Simulation summary

PET-OMat-S (machine-learned potential) run on TiTa4NbC6 [#156], [0001] axis strained uniaxially by +0.8% finished: volume per atom = 11.1 A^3/atom
GGA-PBE run on InGaAl2O6 [#8], (001) plane strained biaxially by +1% finished: lattice parameter a = 12.62 Å, unit-cell edge length b = 3.115 Å, c-axis length = 5.931 Å, calculated density = 4.910 g/cc, average nearest-neighbor distance = 1.875 Å, minimum first-shell coordination distance d_min of Ga = 1.936 Å